β-silicon nitride, substitutional vanadium on the Si site, charge 0, spin 1/2, about Cs symmetry, nucleus: Si with 4 N at 1.71 to 1.74 Å, 3.01 Å from the atom with the most spin | PBEsol on HSE06 geometries | N↑ − N↓ in the atom's Voronoi cell 0.007 electrons
AlN(10-10), with one NH2 on each top Al and one H on each top N, band of the rock of CH3 bonded to N (the 2nd highest in wavenumber of 3 such; 3 modes per cell) at the reacting site after the step N-H* + Hf(NMe2)4 → N-Hf(NMe2)3* + HNMe2, 0.9 nm² cell | r2SCAN+rVV10 (remark: noisy force constants; the product may have lower forms) | harmonic frequency ω of the band's lowest-frequency mode 1149 cm⁻¹ | harmonic frequency ω of the band's highest-frequency mode 1159 cm⁻¹
fifth transition state in the aqueous cleavage of the Si-O bond of SiF3-OGa(OH)2(H2O) (a cluster model of a silicate of Ga) by H3PO4, 3 further explicit waters, etchant at 1 mol/L, associative path; at this point: Si-O breaks | B3LYP-D4/C-PCM | interatomic distance r(Si-O) for the bond to the departing group 2.911 Å | imaginary frequency magnitude 63 cm⁻¹
gas-phase abstraction Ru(cod)(CO)3 + H → Ru(cyclo[CH2CH2CHCHCH2CHCHCH])(CO)3 + H2, cod: 1,5-cyclooctadiene | r2SCAN-D4//ωB97X-D3(BJ) (remark: the same calculation in ωB97M-V missed its lab check on transition metals' reaction enthalpies) | enthalpy change of the reaction at 298 K -92.1 kJ mol⁻¹
a 6-layer stack of WS2 in AbA BcB CaC BcB AbA BcB stacking, sites lettered from the bottom, anions in capitals | rev-vdW-DF2 (remark: not checked against measurements) | in-plane lattice parameter a constrained to the monolayer value 3.170 Å | electrostatic potential difference (vacuum above minus vacuum below) -61.0 mV | vertical 2D polarization (up is positive) -0.540 pC/m
wurtzite Zn0.67Mg0.33O with In on 4.17% of the cation sites and compensating vacancies on 2.08% of the cation sites, stress-free, one quasi-random Zn29Mg16In2O48 cell, single domain | DFT-LDA (remark: the same calculation in r2SCAN+rVV10 missed its lab check) | piezo coefficient d31 -9.1 pm/V | piezo coefficient d15 -10.9 pm/V
amorphous In-Zn-O with In:Zn = 1:1, H atom (neighbours Zn at 1.74 Å (which has 4 O), Zn at 1.78 Å (3 O); nearest O at 2.52 and 2.89 Å) at an O vacancy with one H 2.3 Å away (charge -1; as H on metal; the missing O was bonded to 1 In and 3 Zn; the metals nearest to the vacant site are In at 1.9 Å, Zn at 2.0 Å, Zn at 2.2 Å, Zn at 2.2 Å and In at 3.0 Å) | LAK on r2SCAN geometries (remark: such values missed their lab check, which had only other elements; a learned potential made the glass; it may ionize in a larger cell; metals trap two of the electrons, and in HSE06 such forms are almost never as stable as charge +1; the sign means little, as η is near 1) | ²H QCC (C_Q) -0.034 MHz | electric-field-gradient (EFG) asymmetry η 0.88
reactant complex of the gas-phase ligand exchange Ni(acac)2 + SiH2I2 → Ni(acac)I + SiH2IOC(CH3)(CHC(CH3)(O)), triplet; acac: acetylacetonate | ωB97X-V | r(Ni–O) of the scissile bond 1.95 Å | Mayer bond order of the Ni–O bond broken in the reaction 0.96 | r(Si–I) of the scissile bond 2.44 Å | Mayer bond order of the Si–I bond broken in the reaction 1.09 | separation of the nickel and iodine atoms between which the reaction forms a bond 3.10 Å | Mayer bond order of the Ni–I bond formed in the reaction 0.19
gas-phase ion-pair formation e⁻ + Co(NH2)(iPr-amd) → Co(iPr-amd)⁺ + NH2⁻ + e⁻, iPr-amd: N,N'-diisopropylacetamidinato | B2GP-PLYP-D3(BJ)//ωB97X-D3(BJ) (remark: not checked against measurements) | thermochemical reaction threshold ΔE(0 K) 8.82 eV
amorphous Ga-Zn-O with Ga:Zn = 5:1, Ga atom (with a share of the trapped electrons; neighbours O at 1.87, 1.89 and 1.95 Å; nearest metal Ga at 2.43 Å; 1.6 Å from the defect) at an O vacancy holding one H (charge -1; as H on metal; the missing O was bonded to 3 Ga and 1 Zn; nearest metals Ga at 1.6 Å, Ga at 1.7 Å, Ga at 2.3 Å, Zn at 2.6 Å and Ga at 3.4 Å) | r²SCAN (remark: a learned potential made the glass; metals trap two of the electrons) | increase in s-electron count within the atomic sphere relative to the same atom without the defect 0.07
otherwise H-covered diamond(110), reaction C2H2(g) → C2H2* (addition to dangling bonds; one C atom bonds to the bare site) at a bare C atom, a neighbouring C bears H, 1.07 nm² cell | transition-state theory on r2SCAN+rVV10 (remark: this method missed its lab check on barriers) | log10 of the reaction rate per free site (s⁻¹) from the gas phase at 1 Torr and 700 °C 1.3 | log10 of the reaction rate per free site (s⁻¹) from the gas phase at 1 Torr and 900 °C 1.6 | log10 of the reaction rate per free site (s⁻¹) from the gas phase at 1 Torr and 1100 °C 1.9
pseudomorphic Al0.25Ga0.75N/GaN(0001), N vacancy (charge +1; 3.5 Å into the Al0.25Ga0.75N from the interface at the Ga face (0001) of GaN; nearest its centre are Ga at 2.0 Å, Ga at 2.0 Å and Ga at 2.0 Å) in a stack | PBEsol on HSE06 geometries (remark: atoms' shifts narrowly missed their lab check; one small model of the interface; the alloy is an ordered stand-in) | defect-induced Ga 2p BE shift without final-state effects (mean of 3 atoms 2.0 Å from the defect center) 0.87 eV | defect-induced initial-state Al 2p CLS of a single atom at 2.1 Å from the centre of the defect 1.09 eV | defect-induced N 1s BE shift without final-state effects (mean of 3 atoms 3.1 Å from the defect center) 0.50 eV | defect-induced N 1s BE shift without final-state effects (mean of 9 atoms 3.2 Å from the defect center) 0.45 eV | defect-induced initial-state Al 2p CLS of a single atom at 3.2 Å from the centre of the defect 0.30 eV
tetragonal tantalum nitride Ta4N5 (space group I4/m, No. 87), substitutional Mg on the Ta site (Mg_Ta), Δμi ≤ 0 and vacancy E_f ≥ 0 as the only bounds on the rich limits, no limits from other compounds | RPBE on r2SCAN geometries (remark: not checked against measurements) | solution energy of Mg under Ta-rich conditions, relative to bulk Mg 0.15 eV | solution energy of Mg under N-rich conditions, relative to bulk Mg -1.62 eV
C-type yttrium oxide, substitutional Zn on the Y site (Zn_Y), charge 0, spin 1/2, on the Y site with 6 O at a mean 2.28 Å, about C1 symmetry, nucleus: O with 4 Y at 2.26 to 2.37 Å, 2.79 Å from the atom with the most spin | HSE (remark: a lower, rearranged state exists) | principal component of A(¹⁷O) with the smallest absolute value -1.30 MHz | intermediate-magnitude principal value of the ¹⁷O hyperfine tensor -1.46 MHz | oxygen-17 hyperfine interaction tensor eigenvalue farthest from zero -36.9 MHz | core-polarisation term of the isotropic ¹⁷O HFCC 10.0 MHz
cubic zirconium nitride (space group Fm-3m, No. 225), Sc diffusion by exchange with a vacancy, replacing zirconium, with a zirconium-site vacancy as its partner | RPBE on r2SCAN geometries (remark: not checked against measurements; activation energies built on it missed their lab check) | Em (3D) 4.13 eV | peak energy of the highest impurity–vacancy exchange step, measured from the most strongly bound impurity–vacancy pair 3.48 eV
interstitially incorporated Ge in amorphous Ta3N5, q = +4, EF = Eg/2 above the VBM, average of the lowest-energy sites of all cells | r²SCAN (remark: not checked against measurements; a learned potential made the glass) | solution energy with bulk germanium as the reference state -1.41 eV | solution energy relative to a free germanium atom -5.29 eV